- monoclinic GaInO4Zn (space group P2/m), Re at the Ga position, ordered-cation model, N↑ − N↓ equivalent to 1 μB at q = +3 and 2 μB at q = +2: HISS (remark: this method missed its lab check) (3+/2+) thermodynamic transition level above the valence band edge 1.45 eV, (3+/2+) thermodynamic transition level below the conduction band edge 2.60 eV
- α-cristobalite SiO2(101) surface with 4.9 single silanol groups per nm², band of the Hf-O stretch of O bonded to Hf and Si (mixed with the O-Si stretch of SiH3 bonded to O; one mode per cell) at the reacting site after the step Hf-O-H* + SiH3(NiPr2) → Hf-O-SiH3* + HNiPr2 (earlier: HfCl4 binds at O-H and loses Cl as HCl, then H2O replaces the grafted group's Cl with OH, releasing HCl (three times)), simulation cell of 1.6 nm²: r2SCAN+rVV10 (remark: the product may have lower forms) avg. bond length (stretching bonds) 1.927 Å, k_∥ (Cartesian, interatomic, along the bond) 21.5 eV/Å²